Computed values

Cr<sub>4</sub>V<sub>2</sub>O<sub>9</sub> in #165, 300 K by r2SCAN+U -> median free path (heat carriers) 61 nm, median speed (heat carriers) 4.2 km/s, median lifetime (heat carriers) 13 ps
Mg2P2Se6 in C2/m, at 300 K by r2SCAN+rVV10 -> median free path (heat carriers) 63 nm, median speed (heat carriers) 2.5 km/s, median lifetime (heat carriers) 22 ps
AcBr<sub>3</sub> in #176, 300 K by r2SCAN+rVV10 -> median free path (heat carriers) 18 nm, median speed (heat carriers) 1.5 km/s, median lifetime (heat carriers) 9.6 ps
Ga<sub>3</sub>AsTeSe<sub>2</sub> in #8, 300 K by r2SCAN+rVV10 -> median free path (heat carriers) 52 nm, median speed (heat carriers) 1.8 km/s, median lifetime (heat carriers) 27 ps
CuSeO4 in Pnma, at 600 K by DFT (r2SCAN) -> median free path (heat carriers) 4.8 nm, median speed (heat carriers) 2.4 km/s, median lifetime (heat carriers) 1.9 ps
FeVF<sub>6</sub> in #148, 600 K by r2SCAN+U -> median free path (heat carriers) 6.1 nm, median speed (heat carriers) 3.2 km/s, median lifetime (heat carriers) 2.0 ps
Mg<sub>3</sub>SeS<sub>2</sub> in #9, 600 K by DFT (r2SCAN) -> median free path (heat carriers) 45 nm, median speed (heat carriers) 3.0 km/s, median lifetime (heat carriers) 14 ps
Y<sub>2</sub>ScN<sub>3</sub> in #164, 300 K by DFT (r2SCAN) -> median free path (heat carriers) 20 nm, median speed (heat carriers) 4.0 km/s, median lifetime (heat carriers) 5.0 ps
Li<sub>3</sub>SrMnN<sub>3</sub> in #148, 600 K by DFT (r2SCAN) -> median free path (heat carriers) 20 nm, median speed (heat carriers) 3.8 km/s, median lifetime (heat carriers) 4.6 ps
Ba<sub>2</sub>P<sub>2</sub>TeO<sub>9</sub> in #2, 300 K by DFT (r2SCAN) -> median free path (heat carriers) 22 nm, median speed (heat carriers) 2.4 km/s, median lifetime (heat carriers) 7.2 ps
BaVAs<sub>2</sub>O<sub>8</sub> in #14, 600 K by r2SCAN+U -> median free path (heat carriers) 4.1 nm, median speed (heat carriers) 2.0 km/s, median lifetime (heat carriers) 2.2 ps
VTe in P4/nmm, at 300 K by r2SCAN+rVV10 -> median free path (heat carriers) 44 nm, median speed (heat carriers) 1.7 km/s, median lifetime (heat carriers) 22 ps
Cr4GeTe8 in F-43m, at 600 K by r2SCAN+rVV10 -> median free path (heat carriers) 35 nm, median speed (heat carriers) 1.6 km/s, median lifetime (heat carriers) 20 ps
Ru(TeO<sub>3</sub>)<sub>2</sub> in #14, 300 K by DFT (r2SCAN) -> median free path (heat carriers) 42 nm, median speed (heat carriers) 2.1 km/s, median lifetime (heat carriers) 17 ps
Ag<sub>2</sub>MnSnS<sub>4</sub> in #121, 300 K by DFT (r2SCAN) -> median free path (heat carriers) 5.8 nm, median speed (heat carriers) 1.6 km/s, median lifetime (heat carriers) 4.1 ps
CsI<sub>2</sub>Br in #62, 300 K by r2SCAN+rVV10 -> median free path (heat carriers) 6.8 nm, median speed (heat carriers) 1.1 km/s, median lifetime (heat carriers) 5.7 ps
TaN in #109, 300 K by DFT (r2SCAN) -> median free path (heat carriers) 760 nm, median speed (heat carriers) 2.5 km/s, median lifetime (heat carriers) 190 ps
beta-PbO<sub>2</sub> in #136, 300 K by DFT (r2SCAN) -> median free path (heat carriers) 28 nm, median speed (heat carriers) 2.6 km/s, median lifetime (heat carriers) 11 ps
CuGaAlO<sub>4</sub> in #91, 300 K by DFT (r2SCAN) -> median free path (heat carriers) 120 nm, median speed (heat carriers) 4.3 km/s, median lifetime (heat carriers) 24 ps
ZnAlBS<sub>4</sub> in #82, 600 K by DFT (r2SCAN) -> median free path (heat carriers) 89 nm, median speed (heat carriers) 3.5 km/s, median lifetime (heat carriers) 24 ps
Ba<sub>5</sub>Ta<sub>4</sub>O<sub>15</sub> in #164, 600 K by DFT (r2SCAN) -> median free path (heat carriers) 5.9 nm, median speed (heat carriers) 2.4 km/s, median lifetime (heat carriers) 2.8 ps
MgIn2HfO6 in R3, at 600 K by DFT (r2SCAN) -> median free path (heat carriers) 38 nm, median speed (heat carriers) 3.1 km/s, median lifetime (heat carriers) 9.6 ps
PbAl<sub>2</sub>O<sub>4</sub> in #40, 300 K by DFT (r2SCAN) -> median free path (heat carriers) 2.7 nm, median speed (heat carriers) 2.2 km/s, median lifetime (heat carriers) 1.2 ps
matlockite-type BaIF in #129, 600 K by r2SCAN+rVV10 -> median free path (heat carriers) 4.7 nm, median speed (heat carriers) 1.7 km/s, median lifetime (heat carriers) 2.8 ps
Ba2Nb2O7 in Cmc21, at 600 K by DFT (r2SCAN) -> median free path (heat carriers) 1.9 nm, median speed (heat carriers) 2.4 km/s, median lifetime (heat carriers) 1.2 ps
FeInF6 in P-31c, at 300 K by r2SCAN+U -> median free path (heat carriers) 23 nm, median speed (heat carriers) 2.6 km/s, median lifetime (heat carriers) 9.2 ps
Ba<sub>2</sub>V<sub>2</sub>O<sub>7</sub> in #2, 300 K by DFT (r2SCAN) -> median free path (heat carriers) 12 nm, median speed (heat carriers) 1.9 km/s, median lifetime (heat carriers) 5.1 ps
CoMn(PO<sub>4</sub>)<sub>2</sub> in #11, 600 K by r2SCAN+U -> median free path (heat carriers) 14 nm, median speed (heat carriers) 3.4 km/s, median lifetime (heat carriers) 3.8 ps
YCo<sub>3</sub>O<sub>6</sub> in #12, 300 K by r2SCAN+U -> median free path (heat carriers) 37 nm, median speed (heat carriers) 3.9 km/s, median lifetime (heat carriers) 9.8 ps
BaGd<sub>2</sub>Te<sub>4</sub> in #62, 600 K by r2SCAN+rVV10 -> median free path (heat carriers) 12 nm, median speed (heat carriers) 1.5 km/s, median lifetime (heat carriers) 7.1 ps
clinopyroxene ZnSiO<sub>3</sub>, 300 K by DFT (r2SCAN) -> median free path (heat carriers) 6.4 nm, median speed (heat carriers) 3.0 km/s, median lifetime (heat carriers) 2.4 ps
Mg<sub>5</sub>ZnO<sub>6</sub> in #12, 600 K by DFT (r2SCAN) -> median free path (heat carriers) 23 nm, median speed (heat carriers) 5.2 km/s, median lifetime (heat carriers) 4.2 ps